Calculated properties

| formula | space group | theory | result |
|---|---|---|---|
| InRh2Pu2 | P4/mbm | r2SCAN meta-GGA | D(E) averaged from about 0.2 eV below to about 0.2 eV above E_F 1.230 states/eV per atom; spin polarisation near the Fermi level 65.22 %; largest single-site spin moment (m_max) 4.674 μB |
| Sn2BiScPb2O9 | Cmmm | r2SCAN meta-GGA | E_form -1.84 eV/atom |